With HSE06 (relaxed in HSE06), we obtain for vacant O site in amorphous In–Ga oxide (In:Ga = 1:1) (180-atom supercell, sample 4) (remark: a learned potential made the glass; not checked against measurements; corrected for the glass's own relaxation) a long-range migration barrier from the deepest site (charge +2) of 1.68 eV.
Calculations on an O vacancy in amorphous InGaZnO4 of low density (4.75 g/cm³) (168-atom sample no. 5) with HSE06 (remark: a learned potential made the glass; not checked against measurements; corrected for the glass's own relaxation) yield a long-range migration barrier from the deepest site (charge +2) of 1.47 eV.
Calculations on hydrogen interstitial (H_i) in a-In-Ga-Zn-O with In:Ga:Zn = 1:3:6 (154-atom supercell, sample 5) with r2SCAN (remark: a learned potential made the glass; the activation energy is too high, to judge by measurements) yield a long-range migration barrier from the deepest site (charge +1) of 1.22 eV.
With DD-PBE0, we obtain for vacant O site in amorphous In–Ga oxide (In:Ga = 1:2) (180-atom supercell, sample 1) (remark: a learned potential made the glass; not checked against measurements; a lower path may be missing) a long-range migration barrier from the deepest site (charge +2) of 1.49 eV.
Calculations on V_O in a-In-Ga-Zn-O (In:Ga:Zn = 3:1:1) (168-atom supercell, sample 5) with r2SCAN (remark: a learned potential made the glass; not checked against measurements; corrected for the glass's own relaxation) yield a long-range migration barrier from the deepest site (charge +2) of 0.87 eV.
Calculations on vacant O site in amorphous Ga–Zn oxide (Ga:Zn = 1:2) (156-atom supercell, sample 1) with HSE06 (remark: a learned potential made the glass; not checked against measurements) yield a long-range migration barrier from the deepest site (charge +2) of 1.52 eV.
Calculations on vacant O site in amorphous In–Zn oxide (In:Zn = 1:3) (153-atom supercell, sample 6) with r2SCAN (remark: a learned potential made the glass; not checked against measurements; corrected for the glass's own relaxation) yield a long-range migration barrier from the deepest site (charge +2) of 1.52 eV.
With HISS, we obtain for amorphous indium gallium oxide (In:Ga = 1:5 in atomic ratio) with interstitial hydrogen (180-atom supercell, sample 7) (remark: a learned potential made the glass; the activation energy is too high, to judge by measurements) a long-range migration barrier from the deepest site (charge +1) of 1.59 eV.
Calculations on V_O in a-In-Ga-Zn-O (In:Ga:Zn = 5:1:6) (162-atom supercell, sample 7) with HISS (remark: a learned potential made the glass; not checked against measurements; the highest saddle's energy is only estimated; corrected for the glass's own relaxation) yield a long-range migration barrier from the deepest site (charge +2) of 1.36 eV.
With HISS, we obtain for interstitial H in amorphous Ga-Zn oxide (Ga:Zn = 2:1) (168-atom sample no. 6) (remark: a learned potential made the glass; the activation energy is too high, to judge by measurements) a long-range migration barrier from the deepest site (charge +1) of 1.43 eV.
Calculations on hydrogen interstitial (H_i) in a-In-Ga-Zn-O with In:Ga:Zn = 5:1:3 (averaged across samples) with HSE06 (relaxed in HSE06) (remark: a learned potential made the glass; the activation energy is too high, to judge by measurements) yield a long-range migration barrier from the deepest site (charge +1) of 1.51 eV.
With HSE06, we obtain for amorphous indium zinc oxide (In:Zn = 1:2 in atomic ratio) with interstitial hydrogen (156-atom supercell, sample 4) (remark: a learned potential made the glass; the activation energy is too high, to judge by measurements) a long-range migration barrier from the deepest site (charge +1) of 1.20 eV.
With DD-PBE0, we obtain for V_O in a-In-Ga-Zn-O (In:Ga:Zn = 2:1:2) (161-atom supercell, sample 4) (remark: a learned potential made the glass; not checked against measurements; corrected for the glass's own relaxation) a long-range migration barrier from the deepest site (charge +2) of 1.46 eV.
With r2SCAN, we obtain for interstitial H in amorphous In-Ga-Zn oxide (In:Ga:Zn = 1:2:1) (171-atom sample no. 8) (remark: a learned potential made the glass; the activation energy is too high, to judge by measurements) a long-range migration barrier from the deepest site (charge +1) of 1.69 eV.
With HSE06, we obtain for interstitial H in amorphous In-Ga oxide (In:Ga = 2:1) (180-atom sample no. 5) (remark: a learned potential made the glass; the activation energy is too high, to judge by measurements) a long-range migration barrier from the deepest site (charge +1) of 1.26 eV.
Calculations on V_O in a-In-Ga-Zn-O (In:Ga:Zn = 1:1:4) (averaged across samples) with HISS (remark: a learned potential made the glass; not checked against measurements) yield a long-range migration barrier from the deepest site (charge +2) of 1.79 eV.
Calculations on vacant O site in amorphous In–Zn oxide (In:Zn = 1:5) (150-atom supercell, sample 6) with DD-PBE0 (remark: a learned potential made the glass; not checked against measurements) yield a long-range migration barrier from the deepest site (charge +2) of 1.16 eV.
With r2SCAN, we obtain for an O vacancy in amorphous In-Ga-Zn oxide (In:Ga:Zn = 2:1:3) (162-atom sample no. 6) (remark: a learned potential made the glass; not checked against measurements) a long-range migration barrier from the deepest site (charge +2) of 1.18 eV.
Calculations on an O vacancy in amorphous In-Ga-Zn oxide (In:Ga:Zn = 10:1:1) (mean over samples) with r2SCAN (remark: a learned potential made the glass; not checked against measurements) yield a long-range migration barrier from the deepest site (charge +2) of 1.23 eV.
With r2SCAN, we obtain for an O vacancy in amorphous In-Ga-Zn oxide (In:Ga:Zn = 2:1:1) (171-atom sample no. 1) (remark: a learned potential made the glass; not checked against measurements; corrected for the glass's own relaxation) a long-range migration barrier from the deepest site (charge +2) of 1.48 eV.
Calculations on vacant O site in amorphous In–Ga oxide (In:Ga = 3:1) (180-atom supercell, sample 8) with HSE06 (remark: a learned potential made the glass; not checked against measurements; corrected for the glass's own relaxation) yield a long-range migration barrier from the deepest site (charge +2) of 1.67 eV.
With HISS, we obtain for amorphous gallium zinc oxide (Ga:Zn = 1:1 in atomic ratio) with interstitial hydrogen (162-atom supercell, sample 1) (remark: a learned potential made the glass; the activation energy is too high, to judge by measurements) a long-range migration barrier from the deepest site (charge +1) of 1.56 eV.
With r2SCAN, we obtain for V_O in a-In-Ga-Zn-O (In:Ga:Zn = 4:1:1) (174-atom supercell, sample 6) (remark: a learned potential made the glass; not checked against measurements) a long-range migration barrier from the deepest site (charge +2) of 0.84 eV.
With HSE06, we obtain for V_O in a-In-Ga-Zn-O (In:Ga:Zn = 3:1:2) (168-atom supercell, sample 3) (remark: a learned potential made the glass; not checked against measurements; corrected for the glass's own relaxation) a long-range migration barrier from the deepest site (charge +2) of 1.51 eV.